Simulation summary

* RbAgCaCl4 [P21/m]: r2SCAN+rVV10 electron mass (at 21° from [10−1]) 0.52 m_e, electron mass (across that direction) 0.48 m_e
* barium ditelluride [I4/mcm, No. 140]: r2SCAN+rVV10 electron mass (in the ab plane) 0.34 m_e, electron mass (along c) 1.6 m_e
* strontium hydroxychloride [P6$_3$mc, No. 186]: r²SCAN electron mass (in the ab plane) 0.42 m_e, electron mass (along c) 0.44 m_e
* Ba2AlNbO6 [R-3m]: r²SCAN electron mass (in the ab plane) 1.4 m_e, electron mass (along c) 0.89 m_e
* LiBaAlP$_2$ [C2/m, No. 12]: r²SCAN electron mass (along b) 0.16 m_e, electron mass (at 7° from c) 1.1 m_e, electron mass (at 7° from the normal to the bc plane) 2.6 m_e
* C$_2$H$_8$N$_4$O$_3$ [P2$_1$/c, No. 14]: r2SCAN+rVV10 electron mass (at 5° from [101]) 2.2 m_e, electron mass (along b) 3.1 m_e, electron mass (at 16° from [10−1]) 8.0 m_e
* MgGa$_4$O$_7$ [C2/c, No. 15]: r²SCAN electron mass (normal to the ab plane) 0.33 m_e, electron mass (along b) 0.34 m_e, electron mass (along a) 0.34 m_e
* C$_9$H$_9$Br$_3$ [P$\bar{1}$, No. 2]: r2SCAN+rVV10 electron mass (at 13° from the normal to the ac plane) 0.40 m_e, electron mass (at 2° from c) 0.41 m_e, electron mass (at 2° from the normal to the bc plane) 8.5 m_e
* Li$_3$Bi$_2$ScS$_6$ [C2/m, No. 12]: r²SCAN electron mass (at 2° from the normal to the ab plane) 3.3 m_e, electron mass (across that direction) 0.34 m_e
* gamma-sodium tetrafluoroberyllate: r²SCAN electron mass (along a) 0.64 m_e, electron mass (along b) 0.64 m_e, electron mass (along c) 0.65 m_e
* PbReO$_4$Cl [C2/m, No. 12]: r2SCAN+rVV10 electron mass (along b) 2.6 m_e, electron mass (at 6° from c) 3.4 m_e, electron mass (at 6° from the normal to the bc plane) 5.4 m_e
* K$_3$NaSn$_2$O$_6$ [C2/m, No. 12]: r²SCAN electron mass (at 2° from the normal to the ab plane) 0.47 m_e, electron mass (across that direction) 0.35 m_e
* Ca$_2$ZrSnN$_4$ [P2/m, No. 10]: r²SCAN electron mass (at 4° from a) 0.25 m_e, electron mass (along b) 0.63 m_e, electron mass (at 4° from the normal to the ab plane) 0.85 m_e
* TlReF$_6$ [C2/m, No. 12]: r²SCAN electron mass (at 2° from [101]) 17 m_e, electron mass (at 16° from [10−1]) 31 m_e, electron mass (along b) 33 m_e
* Cs$_2$Li$_2$PaTe$_4$ [C2/m, No. 12]: r2SCAN+rVV10 electron mass (along b) 2.9 m_e, electron mass (at 3° from c) 21 m_e
* KInSbH [R3m, No. 160]: r2SCAN+rVV10 electron mass (in the ab plane) 0.075 m_e, electron mass (along c) 0.54 m_e
* Na$_2$CuMnF$_8$ [C2/m, No. 12]: r2SCAN+U electron mass (at 9° from c) 5.2 m_e, electron mass (along b) 26 m_e, electron mass (at 9° from the normal to the bc plane) 26 m_e
* Li$_{10}$N$_3$At [P$\bar{6}$m2, No. 187]: r²SCAN electron mass (in the ab plane) 0.40 m_e, electron mass (along c) 0.35 m_e
* Rb2TiF5 [Immm]: r2SCAN+U electron mass (along a) 5.1 m_e
* (O$_2$)SnF$_5$ [C2, No. 5]: r2SCAN+rVV10 electron mass (at 5° from the normal to the ab plane) 25 m_e
* RbVO2(IO3)2 [P-1]: r²SCAN electron mass (at 6° from a) 2.5 m_e, electron mass (at 10° from b) 28 m_e
* CaAu$_2$F$_{12}$ [C2, No. 5]: r2SCAN+rVV10 electron mass (at 9° from [101]) 3.5 m_e, electron mass (along b) 7.9 m_e, electron mass (at 26° from [10−1]) 15 m_e
* Cs3PaTe4 [Cmmm]: r2SCAN+rVV10 electron mass (along c) 2.6 m_e
* K$_3$ErCl$_6$ [P2$_1$/c, No. 14]: r2SCAN+rVV10 electron mass (at 10° from the normal to the ab plane) 1.8 m_e, electron mass (along b) 2.0 m_e, electron mass (at 10° from a) 2.5 m_e
* C$_{17}$H$_{12}$BrNO [P$\bar{1}$, No. 2]: r2SCAN+rVV10 electron mass (at 5° from the normal to the bc plane) 4.0 m_e, electron mass (at 3° from [01−1]) 6.6 m_e, electron mass (at 27° from the normal to the ac plane) 13 m_e
* PrAcS$_3$ [Pnma, No. 62]: r2SCAN+rVV10 electron mass (along b) 0.42 m_e, electron mass (along c) 0.46 m_e, electron mass (along a) 0.46 m_e
* Na$_2$CaNpSe$_4$ [P2/m, No. 10]: r2SCAN+rVV10 electron mass (along a) 2.7 m_e, electron mass (along b) 2.8 m_e
* Ga2TeSeS [Cc]: r2SCAN+rVV10 electron mass (at 16° from a) 0.28 m_e, electron mass (at 16° from the normal to the ab plane) 0.30 m_e, electron mass (along b) 0.56 m_e
* YScSe3 [Pnma]: r²SCAN electron mass (along c) 0.86 m_e, electron mass (along b) 1.3 m_e, electron mass (along a) 2.3 m_e
* AgPb$_2$BrCl$_4$ [C2/m, No. 12]: r2SCAN+rVV10 electron mass (along b) 0.41 m_e, electron mass (at 7° from c) 0.54 m_e, electron mass (at 7° from the normal to the bc plane) 0.88 m_e
* K$_3$CuO$_2$ [P4$_1$2$_1$2, No. 92]: r²SCAN electron mass (in the ab plane) 0.59 m_e, electron mass (along c) 0.94 m_e
* NaCa$_2$CrCl$_8$ [P2/m, No. 10]: r2SCAN+U+rVV10 electron mass (at 3° from the normal to the ab plane) 7.8 m_e